First-principles data

compound; case; theory; remark; surface formation energy [J/m2]
double perovskite tricalcium tungstate; (011) surface plane; r2SCAN+U; perhaps lowered by a distortion; 1.11